Calculated properties

formula; space group; system; theory; remark; substitutional energy [eV]
Pt7Cu; Fm-3m; Sn substituting for Cu, 1 in 4; OFR2; doubtful: it includes the strain energy of another functional's geometry; -1.0
Pt₂CuAl₃; P4̄m2, no. 115; Pb replacing Al (next to 4 Pt), substituted fraction x = 1/12; vdW-DF2; doubtful: it includes the strain energy of another functional's geometry; 2.5
MgHfPd₂; Fm3̄m, no. 225; Ti replacing Hf, substituted fraction x = 1/8; HSE06; -; 0.5
sodalite-type tetracalcium trialuminate; -; Fe replacing Al, substituted fraction x = 1/12; r2SCAN; doubtful: two programs disagree under PBEsol; 4.5